- 4H-SiC (P6₃mc), vanadium dopant on a C site, 4H polytype, C k site, charge state +3, off-site V resembling an interstitial-vacancy pair, free-carrier scattering neglected, defect concentration 1×10²⁰ cm⁻³, directionally averaged: PBEsol (partly with r2SCAN force constants) + T-matrix and Boltzmann transport (remark: the same calculation in r2SCAN missed its lab check on dopants that give free carriers; the defect's scattering is probably a little low; from a small supercell, whose images affect the defect strongly) 300 K lattice thermal conductivity with phonon MFPs boundary-limited to 20 nm 19.9 W m⁻¹ K⁻¹, 300 K lattice thermal conductivity with phonon MFPs boundary-limited to 100 nm 35.7 W m⁻¹ K⁻¹, 300 K lattice thermal conductivity with phonon MFPs boundary-limited to 1000 nm 57.6 W m⁻¹ K⁻¹